Simulation summary

crystal  space group  case  method  result
Na5InTe3  Pnma  -  r²SCAN+rVV10  E_form -0.90 eV atom⁻¹
VNb₂S₄  Pnnm, no. 58  (010) surface  DFT-r2SCAN  E_vac − E_VBM 3.10 eV